Computed values

| compound | symmetry | case | experiment | method | result |
|---|---|---|---|---|---|
| TaMoS3Se | P3m1 | P substituting for S (site 1 of 3), 1 in 12 | - | rev-vdW-DF2 | lattice parameter along the a axis 3.278 Å; lattice parameter c 12.45 Å; average distance from the dopant site to its 3 nearest neighbors 2.442 Å; relative variation of the volume per atom 0.091 % |
| rutile iridium(IV) oxide | - | substitutional N on the O site (NO), 1 in 16 | - | DFT (PBE) | lattice parameter along the a axis 4.543 Å; lattice parameter c 3.186 Å; average distance from the dopant site to its 3 nearest neighbors 1.937 Å; relative variation of the volume per atom -0.006 % |
| rhombohedral BiSbSeTe2 | R3m | - | - | PBE+D3(BJ) | lattice parameter along the a axis 4.243 Å; lattice parameter c 29.39 Å; ρ_calc 7.229 g/cm^3; average nearest-neighbor distance ⟨dNN⟩ 3.017 Å; mean interlayer spacing ⟨d⟩ 9.796 Å |
| MgMnTe2 | P-4m2 | Ca substituting for Mg, 1 in 8 | - | DFT (PBE) | lattice parameter along the a axis 4.552 Å; lattice parameter c 6.406 Å; average distance from the dopant site to its 4 nearest neighbors 3.029 Å; relative variation of the volume per atom 1.598 % |
| CrO3 | Ama2 | V substituting for Cr, 12.5% V | - | PBE+D3(BJ) | lattice parameter along the a axis 5.786 Å; unit-cell parameter b 8.521 Å; lattice parameter c 4.693 Å; average distance from the dopant site to its 4 nearest neighbors 1.734 Å; relative variation of the volume per atom -0.731 % |
| hexagonal CaPd5 intermetallic | P6/mmm | substitutional Sr on the Ca site (SrCa), 1 in 6 | - | DFT (PBEsol) | lattice parameter along the a axis 5.270 Å; lattice parameter c 4.388 Å; average distance from the dopant site to its 18 nearest neighbors 3.319 Å; relative variation of the volume per atom 0.556 % |
| hexagonal GeSi | P-6m2 | substitutional Al on the Si site (AlSi), under +0.8% of biaxial strain in the (0001) plane, 6.25% Al | - | DFT (r2SCAN) | lattice parameter along the a axis 3.938 Å; lattice parameter c 6.474 Å; average distance from the dopant site to its 4 nearest neighbors 2.454 Å; relative variation of the volume per atom 0.493 % |
| trigonal indium gallium nitride (In3GaN4) | P3m1 | - | - | DFT (PBEsol) | lattice parameter along the a axis 3.450 Å; lattice parameter c 11.25 Å |
| ScLuO3 | - | (001) film, about 12 Å thick (on the ordered crystal's own axes) | - | DFT (PBE) | lattice parameter along the a axis 3.274 Å; unit-cell parameter b 12.82 Å; average nearest-neighbor distance ⟨dNN⟩ 2.099 Å; vertical distance between the top and bottom atoms 10.39 Å |
| rhombohedral elemental bismuth | R-3m | - | a = 4.55 Å (hexagonal axes), density = 9.8 g/cm³ (native bismuth) | DFT (PBE) | lattice parameter along the a axis 4.585 Å; lattice parameter c 12.14 Å; ρ_calc 9.419 g/cm^3; average nearest-neighbor distance ⟨dNN⟩ 3.108 Å; minimum atomic pair distance r_min 3.108 Å |
| hexagonal ZrOs2 intermetallic | P63/mmc | - | a = 5.18, c = 8.51 Å (C14) | DFT (PBE) | lattice parameter along the a axis 5.224 Å; lattice parameter c 8.601 Å |
| monoclinic potassium sodium indium phosphide (K2NaInP2) | C2/c | substitutional Mg on the In site (MgIn), 1 in 4 | - | DFT (PBE) | lattice parameter along the a axis 9.368 Å; unit-cell parameter b 15.16 Å; lattice parameter c 6.649 Å; average distance from the dopant site to its 4 nearest neighbors 2.664 Å; relative variation of the volume per atom -1.022 % |
| MoGeSi | Pmn21 | W substituting for Mo (next to 5 Ge and 4 Si), 25% W | - | DFT (LDA) | lattice parameter along the a axis 3.364 Å; unit-cell parameter b 6.160 Å; lattice parameter c 8.412 Å; average distance from the dopant site to its 9 nearest neighbors 2.617 Å; relative variation of the volume per atom 0.149 % |
| orthorhombic scandium lead bismuth oxide (ScPb2BiO6) | Amm2 | - | - | DFT (r2SCAN) | lattice parameter along the a axis 8.297 Å; unit-cell parameter b 5.921 Å; lattice parameter c 5.976 Å; ρ_calc 8.646 g/cm^3; average nearest-neighbor distance ⟨dNN⟩ 2.128 Å; average distance from Bi to its 4 nearest neighbors 2.068 Å |
| Pb2SSe | P4/mmm | - | - | DFT (LDA) | lattice parameter along the a axis 4.212 Å; lattice parameter c 5.953 Å |
| monoclinic yttrium scandium indium nitride (YScIn2N4) | C2/m | - | - | DFT (PBEsol) | lattice parameter along the a axis 10.69 Å; unit-cell parameter b 3.328 Å; lattice parameter c 5.783 Å; ρ_calc 6.886 g/cm^3; average nearest-neighbor distance ⟨dNN⟩ 2.290 Å; cell angle beta (conventional cell) 100.2 deg |
| Zn3SSe2 | P3m1 | - | - | DFT (PBE) | lattice parameter along the a axis 3.988 Å; lattice parameter c 9.775 Å; ρ_calc 4.763 g/cm^3; average nearest-neighbor distance ⟨dNN⟩ 2.418 Å; minimum atomic pair distance r_min 2.358 Å |
| rhombohedral PbSeSnTe | R3m | - | - | DFT (PBEsol) | lattice parameter along the a axis 4.374 Å; lattice parameter c 21.42 Å |
| tetragonal WMoCuAl5 intermetallic | P4/mmm | - | - | DFT (PBE) | lattice parameter along the a axis 3.786 Å; lattice parameter c 8.244 Å |
| KLiSe | P4/nmm | Cd substituting for Li, 1 in 16 | - | DFT (PBEsol) | lattice parameter along the a axis 4.473 Å; lattice parameter c 7.275 Å; average distance from the dopant site to its 4 nearest neighbors 2.806 Å; relative variation of the volume per atom 2.139 % |
| L12 Ag3In | - | substitutional Ge on the In site (GeIn), 1 in 8 | - | DFT (PBE) | lattice parameter along the a axis 4.229 Å; average distance from the dopant site to its 12 nearest neighbors 2.968 Å; relative variation of the volume per atom -0.319 % |
| monoclinic CSi4 | C2/m | - | - | DFT (PBE) | lattice parameter along the a axis 7.002 Å; unit-cell parameter b 2.565 Å; lattice parameter c 16.17 Å; cell angle beta (conventional cell) 101.5 deg |
| Ga3PAs2 | P3m1 | Ge substituting for P (site 1 of 2), 1 in 6 | - | DFT (PBEsol) | lattice parameter along the a axis 3.961 Å; lattice parameter c 19.37 Å; average distance from the dopant site to its 4 nearest neighbors 2.420 Å; relative variation of the volume per atom 0.694 % |
| MoAl5 | P-1 | Cd substituting for Al (next to 9 Al and 3 Mo), 1 in 30 | - | DFT (r2SCAN) | lattice parameter along the a axis 4.936 Å; unit-cell parameter b 4.935 Å; lattice parameter c 9.176 Å; average distance from the dopant site to its 12 nearest neighbors 2.836 Å; relative variation of the volume per atom 1.222 % |